Computed values

Within r²SCAN, a Ga atom (bonded to 4 O at 1.83 to 1.86 Å) in In-Ga-O in the amorphous phase (In:Ga at. ratio 2:1) (melt-quench model no. 1, without defects) (remark: such values missed their lab check; a learned potential made the glass) is found to have a C_Q (e²qQ/h) of ⁷¹Ga of 25.9 MHz and an EFG asymmetry parameter η of 0.08.
Within LDA, TiO2:B,H (rutile, 1 B_Ti + 1 H_i in 8 f.u.) (most stable configuration found, fully relaxed cell, P1 symmetry, parent rutile axes a ≤ b, monodomain response at 0 K and fixed strain) (remark: the same calculation in r2SCAN+rVV10 missed its lab check; the cell is polar, so this may be a frozen ferroelectric's response; undoped rutile TiO2 comes out much too soft) is found to have a dielectric constant along b between fields of ±1 MV/cm of 81.8, a change in b-axis polarization from 0 to 1 MV/cm, for the stiffer sign of the field of 7.11 μC/cm², an energy storage density at 1 MV/cm along b, in the stiffer direction of 3.54 J/cm³, a P(1 MV/cm) − P(0) along the softer sense of b of 7.19 μC/cm² and a stored energy density U under an electric field of 1 MV/cm in the more polarizable sense along b of 3.59 J/cm³.